KBe2BO3H2 (space group R32) / SCAN / harmonic average of the effective mass of holes over crystal directions 1.980 m_0
InGa2 (space group I4/mmm), ε_[100] = +2%, uniaxial / DFT (LDA) (remark: doubtful: the k-mesh, or the interpolation on it, may be too coarse) / DOS within ~0.2 eV of EF 0.387 states/eV per atom / Fermi velocity averaged over the Fermi surface 11.64 10⁵ m/s